Computed values

monoclinic Sc6BC (space group P2/m) by PBEsol => electronic density of states near the Fermi level (within about 0.2 eV) 1.172 states/eV per atom